{"formula": "orthorhombic PdAu₂", "sg": "Cmcm, #63", "xc": "DFT-PBE", "DOS near EF (about ±0.2 eV) [states/eV per atom]": 0.320}
{"formula": "Al2MnCu", "sg": "P4/mmm", "case": "(110) surface, 5.9 Å film", "xc": "DFT (r2SCAN)", "DOS near EF (about ±0.2 eV) [states/eV per atom]": 0.475, "near-EF spin polarization [%]": -52.03, "highest spin moment of any atom [μB]": 3.409}
{"formula": "trigonal Si₂CGe(112̄0) slab", "sg": "P3m1, #156", "case": "thickness t = 8.5 Å", "xc": "WC", "remark": "doubtful", "DOS near EF (about ±0.2 eV) [states/eV per atom]": 0.161}
{"formula": "orthorhombic platinum silicide", "xc": "optB88-vdW", "DOS near EF (about ±0.2 eV) [states/eV per atom]": 0.240}
{"formula": "RuIr", "case": "(0001) film, approximately 9 Å in thickness, {0001}-oriented with respect to the parent hexagonal axes", "xc": "DFT (r2SCAN)", "DOS near EF (about ±0.2 eV) [states/eV per atom]": 0.849}
{"formula": "monoclinic NbWS₄", "sg": "Cm, #8", "xc": "DFT-PBE", "DOS near EF (about ±0.2 eV) [states/eV per atom]": 0.448}
{"formula": "orthorhombic CoWP(001) slab", "sg": "Pnma, #62", "case": "thickness t = 6.7 Å", "xc": "DFT (r2SCAN)", "remark": "doubtful: the average over energy may be far from the value at the Fermi level itself, and can even change the other way", "DOS near EF (about ±0.2 eV) [states/eV per atom]": 0.596}
{"formula": "orthorhombic TaNbN₂", "sg": "Imm2, #44", "xc": "DFT (r2SCAN)", "remark": "doubtful", "DOS near EF (about ±0.2 eV) [states/eV per atom]": 0.043}
{"formula": "palladium(110) slab", "case": "thickness t = 11.0 Å", "xc": "DFT (r2SCAN)", "DOS near EF (about ±0.2 eV) [states/eV per atom]": 2.027}
{"formula": "Ca₃Hg₂", "case": "(100) film, ≈8 Å thick, Hg → Ag substitution at the outermost Hg sites", "xc": "DFT-PBE", "remark": "doubtful", "DOS near EF (about ±0.2 eV) [states/eV per atom]": 0.800}
{"formula": "monoclinic WMoSi₄(100) slab", "sg": "C2/m, #12", "case": "thickness t = 7.8 Å", "xc": "RPBE", "DOS near EF (about ±0.2 eV) [states/eV per atom]": 0.575}
{"formula": "B27 titanium monosilicide(100) slab", "case": "thickness t = 16.3 Å", "xc": "DFT-PBE", "DOS near EF (about ±0.2 eV) [states/eV per atom]": 0.515}